Computed values

According to BEEF-vdW, ScTiAg (space group P4/nmm) has a theoretical E$_{g}$ of 0.00 eV.

According to HSE06, Na2MoF5 (space group P4/mmm) (remark: not the ground state) has an enthalpy of formation of -2.51 eV atom⁻¹.

According to r2SCAN, SnGe$_{3}$C$_{2}$ (space group P3m1, #156) (at 2.5 GPa) has a relative volume change of -2.286 %.

At the BLYP level, FePtSi$_{2}$ (space group P4/mmm, #123) shows a net magnetization of 0.36 μB per atom.

At the PBEsol level, CdZnAl$_{4}$O$_{8}$ (space group R3m, #160) shows a G$_{VRH}$ of 71.73 GPa, a polycrystalline Young's modulus (Hill) of 191.0 GPa, a single-crystal elastic constant C11 of 303.7 GPa, a single-crystal elastic constant C12 of 125.2 GPa, a single-crystal elastic constant C13 of 128.0 GPa and a single-crystal elastic constant C33 of 330.9 GPa.

According to HSE06, K$_{2}$MgBr$_{2}$I$_{2}$ (space group I4/mmm, #139) has an enthalpy of formation of -1.67 eV atom⁻¹.

At the HISS level, Pb$_{2}$Fe$_{2}$OS$_{2}$F$_{2}$ (space group I4/mmm, #139) (-2% biaxial strain in the (001) plane) (remark: doubtful) shows a theoretical E$_{g}$ of 2.34 eV.

According to r2SCAN, InBNP (space group P3m1) (at 7.5 GPa) has a volume per atom of 13.2 Å³ per atom.